At the HSE06 on r²SCAN+rVV10 geometries level, antipolar orthorhombic (Pbca) ZrO2 with Y on 6.25% of the cation sites, Ge on 3.12% of the cation sites and compensating vacancies on 1.56% of the O sites (stress-free, one quasi-random Zr29Y2GeO63 cell) (remark: not checked against measurements) shows a highest filled level relative to the polar Pca21 phase's (aligned at the anions) of -0.16 eV and a lowest empty level relative to the polar Pca21 phase's (aligned at the anions) of -0.11 eV.

At the DFT (r2SCAN) level, Si on As's site next to interstitial H in zinc-blende GaAs (space group F-43m) (charge 0, nearly C3v symmetry, atom: the defect's H, with 1 Si and 1 Ga as neighbours) shows an on-site force constant (stiffest axis, with all other atoms held) of 17.6 eV/Å², an on-site force constant (middle axis, with all other atoms held) of 0.30 eV/Å², an on-site force constant (softest axis, with all other atoms held) of 0.29 eV/Å² and a harmonic zero-point energy with H less that with D of 49 meV.

At the DFT (r2SCAN) level, Cu at the Rh Σ3 (112)[1-10] symmetric tilt GB (fcc) (solute at its minimum-energy site, area per solute 0.71 nm²) shows a shortest Cu-Rh distance from the solute of 2.57 Å, a Bader charge of the Cu solute of 0.20 e and a Voronoi volume of the Cu solute of 13.6 Å³.

At the transition-state theory on r²SCAN+rVV10 level, the reaction Si3H8 → SiH(SiH3)2* + H* (opening one of the surface's Si-O bonds) on dried a-SiO2 with strained, exposed Si sites and 1.4 free OH/nm² (1.45 nm² supercell, gas pressure 10 Pa) (remark: this method missed its lab check on sticking probabilities; one patch of a glass that a learned potential made; the slab has a lower form) shows a Arrhenius activation energy of the reaction from the adsorbed state (250 °C) of 0.46 eV, a log10 of the prefactor of the reaction from the adsorbed state in s⁻¹ (250 °C) of 11.6, a log10 of the rate constant of the reaction from the adsorbed state in s⁻¹ (250 °C) of 7.2, a log10 of the reverse rate constant in s⁻¹ (250 °C) of -3.0 and a log10 of the forward rate per site in s⁻¹, ignoring the reverse reaction (250 °C) of -1.2.